tetragonal SrMoF6 in I4/m, tetragonal, +2% uniaxial strain along [110] by PBEsol -> density of states within about 0.2 eV of the Fermi level 0.966 states/eV per atom, spin polarisation near the Fermi level 100 %, largest spin moment on one atom 1.236 μB
cubic HfNbF6 in Fm-3m, cubic by mTASK (remark: doubtful: a missing or small moment may come from starting with too little spin, or none) -> density of states within about 0.2 eV of the Fermi level 1.454 states/eV per atom
full-Heusler HfNi2Sn by HISS -> density of states within about 0.2 eV of the Fermi level 0.298 states/eV per atom, mean Fermi velocity 5.919 10⁵ m/s
tetragonal Nb2Ni in I4/mcm, tetragonal by HSE06 -> density of states within about 0.2 eV of the Fermi level 0.859 states/eV per atom, shear modulus (Hill average) 58.44 GPa, Young's modulus (Hill average) 160.4 GPa, elastic constant C11 294.4 GPa, elastic constant C12 194.3 GPa, elastic constant C13 140.6 GPa
tetragonal Ti3Fe2Zn in P4/mmm, tetragonal, at 5 GPa by r2SCAN+rVV10 -> density of states within about 0.2 eV of the Fermi level 0.328 states/eV per atom
beta1-Cu3Al, +2% uniaxial strain along [001], other dimensions held by mBEEF -> density of states within about 0.2 eV of the Fermi level 0.257 states/eV per atom, mean Fermi velocity 12.29 10⁵ m/s, energy relative to the unstrained cell 0.782 meV/atom, uniaxial stress, positive in tension 2.611 GPa
hexagonal Hf2TiMnAl3 in P6mm, hexagonal, -2% uniaxial strain along [11-20] by PBEsol -> density of states within about 0.2 eV of the Fermi level 0.742 states/eV per atom, spin polarisation near the Fermi level 30.19 %, largest spin moment on one atom 1.555 μB, energy relative to the unstrained cell 4.065 meV/atom, uniaxial stress, positive in tension -4.038 GPa
tetragonal TaTi2Ru in P4/mmm, tetragonal, on the lattice of ZrTi2Ru by HSE06 -> density of states within about 0.2 eV of the Fermi level 0.689 states/eV per atom, mean Fermi velocity 4.014 10⁵ m/s
orthorhombic VPt5 in Cmmm, orthorhombic by MS-B86bl -> density of states within about 0.2 eV of the Fermi level 1.081 states/eV per atom, spin polarisation near the Fermi level 26.01 %, largest spin moment on one atom 1.277 μB
rhombohedral In3Ga2Sb5 in R3m, rhombohedral by r²SCAN -> density of states within about 0.2 eV of the Fermi level 0.027 states/eV per atom
TaMo7 in P4/mmm by r²SCAN (remark: doubtful) -> density of states within about 0.2 eV of the Fermi level 0.473 states/eV per atom
LaIrGa5 in P4/mmm, on the lattice of LaCoGa5 by r²SCAN -> density of states within about 0.2 eV of the Fermi level 0.276 states/eV per atom